{"compound": "reaction CuCl* + H* → Cu* + HCl* on Al-terminated θ-CuAl2(001) precovered with 19.2 H per nm²", "system": "in-plane cell area 1.46 nm²", "method": "optB88-vdW//rev-vdW-DF2", "remark": "the same calculation in rev-vdW-DF2 missed its lab check on clean surfaces' barriers; the surface itself rearranges; the layer rearranges into a higher form than its reference, and a lower one may exist", "activation barrier with respect to the separately adsorbed reactants [eV]": 2.39, "ETS − E(separately adsorbed products) [eV]": 0.93}
{"compound": "α-cristobalite SiO2(101) with 4.9 Q3 silanols (single Si-OH) per nm²", "system": "reaction O-Cu(acac)* + HCOOH → O-Cu(O2CH)* + Hacac (co-reactant's ligand exchange; following O-H* + Cu(acac)2 → O-Cu(acac)* + Hacac; the grafted Cu is bonded to one O of the surface), A = 1.63 nm² per surface cell", "method": "r2SCAN+rVV10", "remark": "not checked against measurements", "adsorption energy before reaction, E(adsorbed) − E(separated) [eV]": -1.11, "reaction energy from separated reactants to separated products [eV]": 1.00, "E(separated products, best site found) − E(separated reactants) [eV]": 0.52, "energy of reaction from isolated reactants to adsorbed products, before any product desorbs [eV]": -0.18, "desorption energy of the gaseous product [eV]": 1.18}
{"compound": "(110) ZnF2 surface", "system": "ligand transfer F* + SnCl4 → Cl* + SnFCl3, which hands Cl to a top Zn atom (originally bonded to 5 F), surface area of 1.65 nm² per cell", "method": "RPBE//r2SCAN+rVV10", "remark": "r2SCAN+rVV10 missed its lab check on barriers; a higher saddle may lie on the way; the product has a lower form", "maximum energy climb along the path through desorption, from any state to a later one [eV]": 0.68}
{"compound": "monoclinic zirconia", "space_group": "#14", "system": "Cl(O)–Ta(Zr) pair, net charge -1, electron spin 1/2, host O site with 3 bonds to Zr averaging 2.09 Å, symmetry close to C1", "method": "HSE", "remark": "this charge is never the stable one", "total net spin on chlorine atoms [electrons]": 0.03, "total net spin on oxygen atoms [electrons]": 0.23, "total net spin on tantalum atoms [electrons]": 0.71, "total net spin on zirconium atoms [electrons]": 0.03}
{"compound": "aqueous reaction HF + H7FO6Si5 (SMILES F[Si]12O[SiH2]O[SiH](O[SiH2]O1)O[SiH2]O2) → H8F2O6Si5 (SMILES O[SiH2]O[SiH]1O[SiH2]O[Si](F)(F)O[SiH2]O1)", "system": "un-ionized molecules at 1 M in pure water, without explicit solvation", "method": "PBE0-D3(BJ)/SMD//B3LYP-D4", "remark": "checked against only a few measurements; the continuum hydrates HF too weakly", "free-energy change ΔG from reactants to products at 25 °C [kJ mol⁻¹]": -8.2}
{"compound": "α-alumina", "system": "F(O)–Ge(Al) pair, charge +1, spin 1/2, about C1 symmetry, nucleus: F with 3 Al at 1.82 to 2.12 Å, part of the defect, 2.3 Å from the atom with the most spin", "method": "HSE", "remark": "this charge is never the stable one; in a test radical the isotropic part was over 25% off the all-electron value", "isotropic part of the fluorine-19 hyperfine coupling [MHz]": 877, "anisotropic ¹⁹F hyperfine constant b (A∥ = a + 2b) [MHz]": 107}
{"compound": "the reaction CCCHCHCO* → CHCHCC* + CO* on Rh(100)", "method": "rev-vdW-DF2", "remark": "not checked against measurements", "reaction energy with each species adsorbed separately [eV]": -0.46}
{"compound": "an extra Au atom in amorphous Hf41Si11N48", "system": "relaxed from the largest voids, mean over sites", "method": "RPBE on r2SCAN geometries", "remark": "the same calculation in r2SCAN missed its lab check; a learned potential made the glass; single hops understate the barrier to diffusion", "minimum single-hop barrier [eV]": 1.39, "E_sol(TS) of the lowest-barrier hop, ref. bulk Au [eV]": 1.47}
{"compound": "single W adatom on Cu(111) with Al in a quarter of its top layer", "method": "r2SCAN+rVV10", "remark": "this method missed its lab check on metal adatoms; functionals disagree on its spin; the added element's arrangement is assumed", "adatom adsorption energy, E_ads = E(slab+atom) − E(slab) − E(atom) [eV]": -3.380}
{"compound": "Pca2_1 ZrO2 (111) slab in vacuum (6 cation layers)", "system": "polar axis c, with 1 × (OH⁻ added on the positive face and H⁺ added on the negative face), doped with 1 Ti for Zr per 46 Å² cell, dopants in the middle layers", "method": "r2SCAN+rVV10", "remark": "not checked against measurements", "average ECN of Ti": 5.7, "average nearest-neighbor bond length of Ti [angstrom]": 2.007, "average Bader charge of Ti [e]": 2.35, "average change in the vectors between bonded atoms far from any dopant [angstrom]": 0.01}
{"compound": "bond scission step SiHCl3* → SiCl3* + H* on the Co/Si-terminated (100) facet of CoSi at an initial coverage of 8.5 Cl* per nm²", "system": "in-plane cell area 1.17 nm²", "method": "harmonic transition-state theory on r2SCAN+rVV10//rev-vdW-DF2", "remark": "the same calculation in rev-vdW-DF2 missed its lab check on clean surfaces' barriers; the layer rearranges into a higher form than its reference, and a lower one may exist; any barrier to entering the layer is left out; the slab's lower magnetic state isn't used; may be too fast, as any rise to the separated fragments isn't counted", "common logarithm of the reaction probability per surface collision from the gas phase at 300 °C, layer blocking not included": -17.0}
{"compound": "hydroxylated hexagonal La2O3(0001), with 10.0 OH per nm²", "system": "surface O atom (bonded to 3 La, and to C of the adsorbate; 0.3 Å below the adsorbate-free surface's top heavy atom) beside intact adsorbed acetylacetone (enol), coverage 0.83 per nm²", "method": "PBEsol ΔSCF on r2SCAN+rVV10 geometries", "remark": "its lab check passed, but had no case like this; one of several forms of this termination; the surface is metastable, as it has a lower form; the substrate's O line converged slowly; at best metastable, as a reacted form is lower; a bond of the surface opens; a little less sure, as it converged slowly", "O 1s chemical shift referenced to the substrate's own O 1s line [eV]": 1.74}
{"compound": "rhombohedral lanthanum aluminate", "system": "Sb(Al) center, N↑ − N↓ equivalent to 1 μB at q = +1 and 0 μB at q = 0", "method": "HISS", "remark": "one charge is never the lowest (negative U)", "mass-weighted displacement ΔQ between charge states +1 and 0 [amu^½ Å]": 4.78, "peak atomic displacement for the +1/0 charge-state pair [angstrom]": 0.48}
{"compound": "H3PO4 etching of the In-O bond of the In(OH)2(H2O)-OGa(OH)2(H2O) cluster (model of an In, Ga, Zn or Sn oxide, e.g. IGZO or ITO) in water", "system": "microsolvated by 3 additional H2O, etchant at 1 M, associative route (new group binds the metal first), not the lowest identified", "method": "r2SCAN-D4/SMD//B3LYP-D4", "remark": "this method missed its lab check; the metal has fewer neighbors than in many solids, so may react far more easily than its film; the metal may hold too few waters; ωB97M-V's barriers on metals are below measured ones; forms with a further bridge, which can be much lower, were left out", "Gibbs energy of activation at 25 °C taken as the largest increase from the reactants or any preceding minimum [kJ mol⁻¹]": 38.4}
{"compound": "an O vacancy with added 2 H near the interface of SiO2 on relaxed Si0.5Ge0.5(001)", "system": "0.0 Å into the amorphous SiO2 from interface 1", "method": "TASK", "remark": "one site in one model; one charge is only metastable; the passivant doesn't stay bonded at the defect; the same calculation in HSE06 missed its lab check", "+2/+1 CTL relative to the Si0.5Ge0.5 VBM [eV]": -0.50, "+2/0 CTL relative to the Si0.5Ge0.5 VBM [eV]": -2.24, "+1/0 CTL relative to the Si0.5Ge0.5 VBM [eV]": -3.98}
{"compound": "amorphous oxide of In and Zn in the atomic ratio 1:2", "system": "O atom (neighbours Zn at 1.89 Å (which has 4 O), Zn at 1.96 Å (3 O), Zn at 1.99 Å (4 O), In at 2.44 Å (6 O); 3.7 Å from the defect) at an O vacancy holding one H (charge 0; as H on metal; the missing O was bonded to 1 In and 3 Zn; nearest metals Zn at 2.0 Å, Zn at 2.3 Å, Zn at 2.3 Å, In at 2.4 Å and Zn at 2.7 Å)", "method": "r²SCAN", "remark": "a learned potential made the glass; it may ionize in a larger cell; this form is never the stable one in HSE06", "Ns↑ − Ns↓ in the atom's PAW sphere [electrons]": 0.008, "p spin population ρp inside the atom's PAW sphere [electrons]": 0.073}